ZnEt2 adsorbed on hydroxylated bixbyite Y2O3(111), with 3.1 bridging OH per nm², coverage 0.52 per nm², intact by r²SCAN+rVV10 → net Bader charge on the adsorbate -0.15 e, vacuum level shift on adsorption 0.25 eV
adsorbed SiH$_{2}$I$_{2}$ on β-Ga$_{2}$O$_{3}$(010) after fluorination to 2.9 terminal plus 8.7 bridging F per nm², coverage 0.73 per nm², intact by r²SCAN+rVV10 (remark: the surface is metastable, as it has a lower form; at best metastable, as a reacted form is lower in r2SCAN+rVV10) → net Bader charge on the adsorbate 0.32 e, vacuum level shift on adsorption -0.99 eV
atomic N adsorbed on Al/Co-terminated CoAl(110) by rev-vdW-DF2 → net Bader charge on the adsorbate -1.69 e, work function change on adsorption (one adsorbate per 0.91 nm²) -0.04 eV, highest harmonic wavenumber of the adsorbate 768 cm-1
CH$_{3}$CHC(O)CHCCC/Ir(211) by rev-vdW-DF2 → net Bader charge on the adsorbate -0.96 e, work function change on adsorption (one adsorbate per 1.09 nm²) -0.51 eV, highest harmonic wavenumber of the adsorbate 3040 cm-1
CH$_{3}$C(CH$_{3}$)NCHC adsorbate on CoSi$_{2}$(111), Si-terminated by rev-vdW-DF2 → net Bader charge on the adsorbate -1.20 e, work function change on adsorption (one adsorbate per 1.12 nm²) -1.31 eV, highest harmonic wavenumber of the adsorbate 3066 cm-1
ZrCp(NMe2)3 adsorbed on bare Si(100), with buckled dimers (p(2×2)), coverage 0.85 per nm², intact by r²SCAN+rVV10 (remark: partly dissociated, with a bond stretched by over 18%) → net Bader charge on the adsorbate -0.39 e, vacuum level shift on adsorption -1.71 eV
atomic N on Si-terminated IrSi(011) (axes b < a < c) by rev-vdW-DF2 → net Bader charge on the adsorbate -1.28 e, work function change on adsorption (one adsorbate per 1.57 nm²) 0.05 eV, highest harmonic wavenumber of the adsorbate 598 cm-1
Si$_{2}$H$_{6}$ on β-Si$_{3}$N$_{4}$(0001) with surface coverages of 6.0 OH/nm² and 6.0 NH/nm², coverage 0.67 per nm², intact by r²SCAN+rVV10 (remark: the surface is metastable, as it has a lower form; some Bader basins are ill defined) → net Bader charge on the adsorbate 0.03 e
pyridine adsorbed on TiN(111), with a full layer of O in the places of the next N, and H on one O in three, coverage 1.08 per nm², intact by r²SCAN+rVV10 (remark: an idealized termination) → net Bader charge on the adsorbate 0.07 e, work function change on adsorption -0.63 eV
additional C adatom on Rh(111) already carrying 4.0 C atoms/nm², 1.01 nm² cell by rev-vdW-DF2 → net Bader charge on the adsorbate -0.36 e, work function change on adsorption 0.09 eV, highest harmonic wavenumber of the adsorbate 557 cm-1
Mo((CH3)3CN)2(N(CH3)2)2 adsorbed on Mo(110) precovered with 9.1 O per nm², 1.75 nm² cell by rev-vdW-DF2 (remark: the layer rearranges into a higher form than its reference, and a lower one may exist) → net Bader charge on the adsorbate -0.97 e, work function change on adsorption -1.24 eV, highest harmonic wavenumber of the adsorbate 3128 cm-1
MoH2Cp adsorbed on Si-terminated tetragonal MoSi2(112) by rev-vdW-DF2 (remark: some starts fell apart, so it may be short-lived) → net Bader charge on the adsorbate -0.18 e, work function change on adsorption (one adsorbate per 1.24 nm²) -0.86 eV, highest harmonic wavenumber of the adsorbate 3151 cm-1
HCHO/C54-TiSi$_{2}$(001) adsorption system with a bare substrate, coverage 0.64 per nm², intact by r²SCAN+rVV10 (remark: the thin slab distorts; the surface is metastable, as it has a lower form) → net Bader charge on the adsorbate -1.55 e, work function change on adsorption -0.05 eV
Mo(NH2)F5 adsorbed on Mo/N-terminated β-Mo2N(001) by rev-vdW-DF2 → net Bader charge on the adsorbate -1.46 e, work function change on adsorption (one adsorbate per 1.08 nm²) 1.10 eV, highest harmonic wavenumber of the adsorbate 3388 cm-1
AlCpCl adsorbed on Al/Sc-terminated Al3Sc(111) by rev-vdW-DF2 (remark: some starts fell apart, so it may be short-lived) → net Bader charge on the adsorbate -0.67 e, work function change on adsorption (one adsorbate per 1.16 nm²) -0.20 eV, highest harmonic wavenumber of the adsorbate 3138 cm-1
OH adsorbed on Si-terminated Mo5Si3(110) by rev-vdW-DF2 → net Bader charge on the adsorbate -0.56 e, work function change on adsorption (one adsorbate per 1.01 nm²) -0.18 eV, highest harmonic wavenumber of the adsorbate 3615 cm-1
(2,4-dimethylpentadienyl)(ethylcyclopentadienyl)ruthenium adsorbed on bare W(110), coverage 0.88 per nm², intact by r²SCAN+rVV10 (remark: partly dissociated, with a bond stretched by over 18%) → net Bader charge on the adsorbate -1.96 e, work function change on adsorption -1.81 eV
ring fragment cyclo[CH(SiCl$_{2}$)CHCHCHCH] adsorbed on the Si-terminated TaSi$_{2}$(10-12) facet by rev-vdW-DF2 → net Bader charge on the adsorbate -1.70 e, work function change on adsorption (one adsorbate per 1.53 nm²) -0.23 eV, highest harmonic wavenumber of the adsorbate 3127 cm-1
RuCp2 adsorbed on bare In0.5Ga0.5As(110), coverage 0.69 per nm², intact by r²SCAN+rVV10 (remark: the alloy is an ordered stand-in) → net Bader charge on the adsorbate 0.01 e, vacuum level shift on adsorption -0.59 eV
CH2C(CH2)NH2 adsorbed on Ni-terminated δ-Ni2Si(100) (axes b < a < c) by rev-vdW-DF2 → net Bader charge on the adsorbate -0.17 e, work function change on adsorption (one adsorbate per 1.05 nm²) -1.05 eV, highest harmonic wavenumber of the adsorbate 3439 cm-1
MeCHO adsorbed on bare θ-TaN(0001), ending in Ta, coverage 1.12 per nm², intact by r²SCAN+rVV10 (remark: the surface is metastable, as it has a lower form) → net Bader charge on the adsorbate -1.16 e, work function change on adsorption -0.71 eV
HfCl$_{4}$ on hydroxylated bixbyite In$_{2}$O$_{3}$(111) with 3.4 bridging OH per nm², coverage 0.56 per nm², intact by r²SCAN+rVV10 (remark: at best metastable, as a reacted form is lower in r2SCAN+rVV10; a bond of the surface opens) → net Bader charge on the adsorbate -0.14 e, vacuum level shift on adsorption 1.19 eV
AlEt3 adsorbed on hydroxylated rutile SnO2(110), with 4.7 terminal OH and 4.7 bridging OH per nm², coverage 0.78 per nm², intact by r²SCAN+rVV10 (remark: the gap nearly closes, so it's sensitive to the cell and method; at best metastable, as a reacted form is lower in r2SCAN+rVV10) → net Bader charge on the adsorbate 0.14 e, vacuum level shift on adsorption 0.33 eV
Al(CH$_{3}$)$_{3}$ on Al-terminated theta-phase CuAl$_{2}$(001) with a preadsorbed copper density of 21.9 × 10¹⁴ atoms/cm², 1.46 nm² cell by rev-vdW-DF2 (remark: the surface itself rearranges; the layer rearranges into a lower form than its reference; an adsorbed state may be short-lived; the layer has a lower arrangement that the search missed; the layer is metastable) → net Bader charge on the adsorbate 0.21 e, work function change on adsorption -0.44 eV, highest harmonic wavenumber of the adsorbate 3017 cm-1